First-principles data

We ran DFT-PBEsol on VO2 (Fm-3m) and found that its min. optical phonon freq. at Γ (imag. as negative) is 99.01 cm⁻¹.

When Ru4PtNi3 (P4/mmm) is calculated with PET-OMat-S (machine-learned potential), the min. optical phonon freq. at Γ (imag. as negative) is 103.4 cm⁻¹.

When monoclinic Ga2AlPAs2 (Cm) is calculated with PET-OMAD-S (machine-learned potential), the min. optical phonon freq. at Γ (imag. as negative) is 76.24 cm⁻¹.

When GaN (gallium mononitride) (under uniaxial strain of +1% in the [11-20] direction) is calculated with PET-OMat-S (machine-learned potential), the min. optical phonon freq. at Γ (imag. as negative) is 146.4 cm⁻¹.

We ran SevenNet-0 (machine-learned potential) on Co2RuPtCu4 (P4mm) and found that its min. optical phonon freq. at Γ (imag. as negative) is 45.30 cm⁻¹.

We ran DFT-PBE on YTe (P-6m2) (+0.75% biaxial strain in the (0001) plane) and found that its min. optical phonon freq. at Γ (imag. as negative) is 151.5 cm⁻¹.

We ran DFT (r2SCAN) on hexagonal AgAl (P-6m2) and found that its min. optical phonon freq. at Γ (imag. as negative) is 129.8 cm⁻¹.

When rhombohedral Mg2PI (R3m) is calculated with PET-OMat-S+D3(BJ) (machine-learned potential), the min. optical phonon freq. at Γ (imag. as negative) is 46.76 cm⁻¹.

When hieratite (potassium silicofluoride) is calculated with DFT-PBEsol, the min. optical phonon freq. at Γ (imag. as negative) is 49.77 cm⁻¹, the ⟨ε_∞⟩ is 1.919, the orientationally averaged refractive index in the long-wavelength limit is 1.385 and the birefringence n_∥ − n_⊥ relative to the optic axis is 0.000. Experimentally, K2SiF6 (Fm-3m) has a refractive index of 1.34 (hieratite, at 589 nm).

We ran SevenNet-0 (machine-learned potential) on monoclinic VTaGe2Si2 (C2) and found that its min. optical phonon freq. at Γ (imag. as negative) is 87.05 cm⁻¹.

We ran DFT-PBEsol on rhombohedral MgSnCSe (R3m) (under uniaxial strain of -0.8% in the [11-20] direction) and found that its min. optical phonon freq. at Γ (imag. as negative) is 94.42 cm⁻¹.

When CsCl-type MgPd (ε = +3% along [001], all other strain components zero) is calculated with EAM (force field), the min. optical phonon freq. at Γ (imag. as negative) is 259.9 cm⁻¹.

When trigonal ZrCr2N3 (P-3m1) is calculated with PET-OMat-S (machine-learned potential), the min. optical phonon freq. at Γ (imag. as negative) is 128.0 cm⁻¹.

When skutterudite iridium triantimonide (ε = -2.4% along [111], all other strain components zero) is calculated with DFT-PBEsol, the min. optical phonon freq. at Γ (imag. as negative) is 79.69 cm⁻¹.

We ran SevenNet-0 (machine-learned potential) on trigonal Hf2Zr4CS5 (P3m1) (remark: doubtful: it relaxed to a cell whose proportions differ from the given one's by over 8%) and found that its min. optical phonon freq. at Γ (imag. as negative) is 34.98 cm⁻¹.

When VN (P63mc) is calculated with DFT (r2SCAN), the min. optical phonon freq. at Γ (imag. as negative) is 125.2 cm⁻¹.

We ran DFT-PBE on TiAl2 (Immm) (on the lattice of NiAl2) and found that its min. optical phonon freq. at Γ (imag. as negative) is 305.7 cm⁻¹.

We ran DFT-PBEsol on a two-dimensional (2D) nanosheet of MoTe4Br (uniaxially strained in-plane by +1%, normal to a shortest lattice vector) and found that its min. optical phonon freq. at Γ (imag. as negative) is 16.62 cm⁻¹.

When Ga2S2Se (Imm2) (-1.2% biaxial strain in the (100) plane) is calculated with PET-MAD-S 1.6 (machine-learned potential), the min. optical phonon freq. at Γ (imag. as negative) is 57.48 cm⁻¹.

We ran DFT-PBE on Sc2InN3 (Immm) (at 6 GPa) and found that its min. optical phonon freq. at Γ (imag. as negative) is 139.0 cm⁻¹, its ⟨ε_∞⟩ is 9.393 and its orientationally averaged refractive index in the long-wavelength limit is 3.065.

We ran GFN1-xTB (tight binding) on SiGe (I-4m2) (+3% uniaxial strain along [110]) and found that its min. optical phonon freq. at Γ (imag. as negative) is 73.66 cm⁻¹.

We ran PET-MAD-S 1.6 (machine-learned potential) on Ta2Nb2AsP3 (C2) and found that its min. optical phonon freq. at Γ (imag. as negative) is 104.0 cm⁻¹.

We ran PET-OMat-S (machine-learned potential) on tetragonal WSO6 (P4/mmm) and found that its min. optical phonon freq. at Γ (imag. as negative) is -727.6 cm⁻¹.

When trigonal AlBNP (P3m1) (+1% (0001) biaxial strain) is calculated with DFT-PBE, the min. optical phonon freq. at Γ (imag. as negative) is 182.8 cm⁻¹.